Formula	Symmetry	System	Theory	Result
stishovite (silica)	-	gold substitutional on silicon, 1-in-16 replacement	DD-r2SCANH	calculated gap between filled and empty levels 3.821 eV; net spin moment of the cell 1 μB; largest spin moment on one atom 0.499 μB
In₆NP₂As₃	P1, No. 1	neutral phosphorus vacancy (site 1 of 2), 24-atom simulation cell	LDA	calculated gap between filled and empty levels 0.000 eV